First-principles data

Within GGA-PBE, a thin (001)-oriented layer of AuSn4 (about 10 Å thick) is found to have a theoretical electronic band gap of 0.0 eV.
Within GGA-PBEsol, a (11-20) slab of anti-CdI2-type disilver monofluoride (5.9 Å film) is found to have an E_vac − EF of 4.7 eV.
Within HSE06@PBE, a (010) slab of lithium metahafnate (Li2HfO3) (C2/c) (4.5 Å film) is found to have an E_vac − E_CBM of 2.3 eV.
Within LDA, a thin (110)-oriented layer of ordered Sc0.5Al0.5N (about 8 Å thick ({100} on the underlying cubic axes), with Y for the outermost Sc) is found to have an E_vac − E_CBM of 1.9 eV.
Within SevenNet-0 (machine-learned potential), HfSiC2 (P3m1) is found to have a lowest zone-centre optic mode frequency (negative when imaginary) of 156.4 1/cm.
Within PET-OMat-S (machine-learned potential), a (010) slab of ordered Zr0.5Ti0.5Si (Pmn2_1) (13.5 Å film) is found to have a surface energy of 2.2 J/m2.
Substitutional P on the C site (next to 3 Si and 1 Ta) in TaSiC2 (P3m1) (6.25% P) was studied in GGA-PBEsol, where its near-Fermi-level density of states (DOS, window half-width ≈ 0.4 eV) equals 0.258 states/eV per atom.
Within r2SCAN+rVV10, SbNbS4 (P-6m2) is found to have an E_f of -0.6 eV per atom.